According to RPBE//r2SCAN+rVV10, the reaction O-MoCl4* + MeOH → O-MoCl3(OMe)* + HCl (co-reactant's ligand exchange; following O-H* + MoCl5 → O-MoCl4* + HCl; the grafted Mo is bonded to one O of the surface) on low-cristobalite SiO2(101) with 4.9 single silanol groups per square nanometre (in-plane supercell area 1.63 nm²) (remark: r2SCAN+rVV10 missed its lab check on barriers; the path ends above the lowest product, and the step's own rise may be far lower; the saddle may be that of another motion) has an overall barrier (largest rise from any state to a later one, desorption included) of 0.67 eV.

At the HSE06-D3(BJ)//r2SCAN+rVV10 level, the ligand transfer F* + AlCl(CH3)2 → Cl* + AlF(CH3)2, which hands Cl to a top In atom (originally bonded to 3 O and 3 F) on fluorinated bixbyite In2O3(111), with 3.4 F per nm² (1.78 nm² cell) (remark: r2SCAN+rVV10 missed its lab check on barriers; a higher saddle may lie on the way; a lower path may exist; a more strongly bound state lies off this path; the reagent may bind far more strongly at the surface's O; the saddle may be that of another motion) shows an overall barrier (largest rise from any state to a later one, desorption included) of 2.28 eV.

At the rev-vdW-DF2 level, P out-diffusion at Si-terminated IrSi(011) (lattice parameters ordered b < a < c, 1.3 atoms nm⁻² P, P moving from its lowest-energy site at 0–2.15 Å depth up to its lowest-energy site on the surface) (remark: not checked against measurements; a host atom moved far off its site; metastable, as a structure with a displaced host atom lies over 1 eV lower; a lower route may have been missed; the saddle leads to a state with a displaced host atom) shows an overall barrier (without zero-point energy) of 0.22 eV, a zero-point correction to the barrier of -0.02 eV and a rate prefactor (300 °C) of 6.1e+12 s⁻¹.

At the rev-vdW-DF2 level, O penetration into Ti5Si3(0001) (Si/Ti termination) (θ_O = 10.4 nm⁻² (5 atoms/cell), least-bound atom, IS: lowest subsurface minimum at depth ≤ 2.15 Å, FS: lowest minimum at depth 2.15–4.3 Å, rest of the adlayer still adsorbed) (remark: not checked against measurements) shows an overall barrier (without zero-point energy) of 2.27 eV, a zero-point correction to the barrier of -0.01 eV and a rate prefactor (300 °C) of 6.2e+12 s⁻¹.

According to RPBE//r2SCAN+rVV10, the etch step *Ga + *OH + HBr(g) → *Ga-Br + H2O(g) (HBr turning OH into H2O; once the site has reacted with 1 HBr) on adsorbate-free β-Ga2O3(010) (A_cell = 1.37 nm²) (remark: not checked against measurements; a barrierless path may exist; a higher saddle may lie on the way; includes a rearrangement after desorption; the barrier may be largely the molecule's release from another site; the surface is metastable, as it has a lower form) has an overall barrier (largest rise from any state to a later one, desorption included) of 0.64 eV.

According to BEEF-vdW on rescaled rev-vdW-DF2 geometries, F in-diffusion at Rh(211) (stepped surface) (5.6 fluorine adatoms per square nanometer (4 per cell), all left on the surface but the most weakly bound, which moves from its best surface site to its best buried site no deeper than 2.15 Å) (remark: not checked against measurements; the saddle leads to a state with a displaced host atom) has an overall barrier (without zero-point energy) of 4.14 eV.

At the RPBE on rescaled rev-vdW-DF2 geometries level, hydrogen ingress at the (110) face of molybdenum (10.7 hydrogen adatoms per square nanometer (6 per cell), all left on the surface but the most weakly bound, which moves from its best surface site to its best buried site no deeper than 2.15 Å) (remark: not checked against measurements; the saddle leads to a state with another adatom moved) shows an overall barrier (without zero-point energy) of 1.06 eV.

According to ωB97M-V//r2SCAN+rVV10, the reaction O-H* + Si2Cl6 → O-Si(SiCl3)Cl2* + HCl (first ligand exchange; SiCl3 = trichlorosilyl) on hydroxylated h-La2O3(0001) with 10.0 OH/nm² (in-plane supercell area 1.20 nm²) (remark: r2SCAN+rVV10 missed its lab check on barriers; a higher saddle may lie on the way; a lower path may exist; the path ends above the lowest product, and the step's own rise may be far lower; the products lie above the transition state; the saddle covers only part of the step; the saddle may be that of another motion) has an overall barrier (largest rise from any state to a later one, desorption included) of 1.73 eV.

At the BEEF-vdW on rescaled rev-vdW-DF2 geometries level, outward diffusion of oxygen at the ferromagnetic Co(0001) surface (2 O adatoms per cell (4.2 per nm²), the least tightly bound one going from its lowest-energy absorbed state 2.15–4.3 Å deep to the lowest-energy one up to 2.15 Å deep, the rest staying on the surface) (remark: not checked against measurements; a lower route may have been missed) shows an overall barrier (without zero-point energy) of 1.37 eV.

At the r2SCAN+rVV10 level, the ligand transfer F* + SiCl3(CH3) → Cl* + SiFCl2(CH3), which hands Cl to a top Hf atom (originally bonded to 6 F) on (100) facet of HfF4 (1.52 nm² slab cell) (remark: this method missed its lab check on barriers; a more strongly bound state lies off this path) shows an overall barrier (largest rise from any state to a later one, desorption included) of 0.86 eV.

At the r2SCAN+rVV10 level, the etch step *TaF + *F → TaF2(g) (the Ta is an adatom, and takes F from the terrace) on F-covered Ta(110) (0.8 F atoms per nm² on the terrace) (1.23 nm² slab cell) (remark: not checked against measurements; a higher saddle may lie on the way; the open-shell product is less sure) shows an overall barrier (largest rise from any state to a later one, desorption included) of 5.32 eV.

At the HSE06-D3(BJ)//r2SCAN+rVV10 level, the reaction O-H* + Ti(NMe2)4 → O-Ti(NMe2)3* + HNMe2 (first ligand exchange) on hydroxylated monoclinic ZrO2(001), with 7.5 bridging OH per nm² (1.07 nm² cell) (remark: r2SCAN+rVV10 missed its lab check on barriers; no saddle was found; the barrier from the intact adsorbed state is unknown; the path ends above the lowest product, and the step's own rise may be far lower) shows an overall barrier (largest rise from any state to a later one, desorption included) of 0.29 eV.